{"compound": "amorphous indium gallium zinc oxide with an atomic ratio of In:Ga:Zn = 2:1:2", "system": "Ga atom (bonded to 4 O; 2.49 Å from the defect) at interstitial H (charge -1; as H on metal; nearest metals Zn at 1.6 Å, In at 2.1 Å, Zn at 2.5 Å, Ga at 2.5 Å and Zn at 3.2 Å)", "method": "DFT-r2SCAN", "remark": "not checked against measurements; a learned potential made the glass; usually not the lowest form at this charge; includes a lasting rearrangement of the glass; without the cell's charged background, about 0.2 eV higher per unit of positive charge; with the core hole its sign may differ", "initial-state Ga 1s binding-energy shift (relative to its element's mean in the defect-free film) [eV]": 0.33, "initial-state Ga 1s binding-energy shift (relative to the same atom without the defect) [eV]": 0.12}
{"compound": "gas-phase dissociative electron attachment e⁻ + Hf(CH2Ph)Cl3 → HfCl3⁻ + CH2Ph", "method": "PBE0-D3(BJ)//ωB97X-D3(BJ)", "remark": "not checked against measurements", "thermochemical threshold energy at 0 K [eV]": 1.73}